Calculated properties

LDA predicts that trigonal VTeSe (P3m1) has a net magnetic moment μ of 0.0 μ_B/atom.
rev-vdW-DF2 predicts that VCo3 (I4/mmm) (remark: doubtful: it includes the strain energy of another functional's geometry) has an E_form of -0.2 eV atom⁻¹.
r²SCAN+D3(BJ) predicts that C substituting for N in ZrMoN2 (P-6m2) (1 in 18) has a ΔE_sub of 0.9 eV.
PBE+D3 gives the (110) surface plane of zinc blende indium antimonide (9.4 Å thick layer) (remark: doubtful: it includes the strain energy of another functional's geometry) an E_surf of 0.5 J/m².
PBEsol predicts that the (10-11) surface plane of ilmenite cadmium titanate (R-3) (17.3 Å thick layer) has an IP of 6.3 eV.
PBEsol predicts that the (010) surface of Sn2Si3CGe4 (Imm2) (6.0 Å film) has an electron work function of 4.8 eV.
PBEsol predicts that the (110) surface plane of fluorite-type PtGa2 (Fm-3m) (4.2 Å thick layer) has an E_surf of 1.2 J/m².
PBE predicts that GdSc4In3O12 (P3m1) has an E_form of -2.6 eV atom⁻¹.
PBEsol predicts that a neutral vacancy on the Zr sublattice (V_Zr) in rhombohedral ZrTiN2 (R-3m) (32-site supercell) has a mean outward relaxation of the nearest neighbours around the defect of 0.058 Å and a max. displacement of host atoms of 0.090 Å.
vdW-DF-cx predicts that a (110)-oriented film of silver chloride (around 10 angstroms thick, outermost silver swapped out for gold) has an IP of 5.6 eV.
LDA predicts that the (111) surface plane of alpha-germanium (hydrogen-terminated film, 19.5 Å thick) has a slab thickness between the outermost non-H nuclei of 16.96 Å and a minimum pair distance r_min (H atoms omitted) of 2.426 Å.
MACE-MPA-0 (machine-learned potential) predicts that orthorhombic WGeSi (Cmmm) has an E_form of -0.1 eV atom⁻¹.
PBEsol gives zinc-blende ZnS (F-43m) a lattice parameter a of 5.358 Å, a crystal density of 4.207 g/cc, a mean distance to the closest neighbouring atom of 2.320 Å and an average nearest-neighbor distance around Zn (CN = 4) of 2.320 Å. Measurements on it find a = 5.406 Å (zincblende) and a density of 4.09 g/cm³ (α, cubic, 293 K).
r2SCAN gives neutral interstitial H (H_i) in hexagonal Sr6AlGaN6 (P-6) (28-site supercell) a max. displacement of host atoms of 0.320 Å.
LDA predicts that S substituting for N (next to 1 Ge and 2 Si) in GeSiN2O (Cm) (8.33% S) has a net spin magnetisation per cell of 0.926 μB and a maximum spin magnetic moment on a single atom of 0.270 μB.
r²SCAN+rVV10 gives Co-site Ir (Ir_Co) (next to 2 Co, 5 Cu and 5 Ni) in monoclinic CoNiCu2 (Cm) (substitution level 1/6) (remark: doubtful) a net spin magnetisation per cell of 13.17 μB.